Formula; Case; Theory; Remark; Result
layered Ruddlesden-Popper perovskite Ca5Zr4O13; Cmc2_1, fully optimized at zero pressure, axes referred to the Ruddlesden-Popper aristotype, a ≤ b; DFT (PBEsol); not checked against measurements; "polar displacement parallel to a averaged over zirconium sites 0.023 Å; site-averaged Zr polar displacement δb 0.023 Å; average Zr polar off-centering along c 0.000 Å; polarization estimated from nominal ionic charges 8.5 μC cm⁻²"
perovskite BaZrO3:(Bi,K) with 1 Bi and 1 K on the Ba sublattice, 8 formula units; lowest-energy configuration found, zero stress, space group Pm, pseudocubic axes with a ≤ b ≤ c; r2SCAN+rVV10; "not checked against measurements; includes local shifts around the defects"; "polar displacement parallel to a averaged over zirconium sites 0.000 Å; site-averaged Zr polar displacement δb 0.044 Å; average Zr polar off-centering along c 0.062 Å"
perovskite-type BaZrO3 co-doped on the Ba sublattice with 1 Bi and 1 Li per 8 formula units; zero-stress geometry in P4mm, lowest-energy atomic arrangement found, axes chosen so that apc ≤ bpc ≤ cpc; DFT-LDA; "not checked against measurements; includes local shifts around the defects"; "polar displacement parallel to a averaged over zirconium sites 0.000 Å; site-averaged Zr polar displacement δb 0.000 Å; average Zr polar off-centering along c 0.101 Å"
perovskite BaZrO3 with 1 Y for Zr and 1 F for O in 8 formula units; lowest arrangement found, stress-free, space group Cm, pseudocubic axes a ≤ b ≤ c; r2SCAN+rVV10; "not checked against measurements; includes local shifts around the defects"; "polar displacement parallel to a averaged over zirconium sites 0.013 Å; site-averaged Zr polar displacement δb 0.001 Å; average Zr polar off-centering along c 0.001 Å"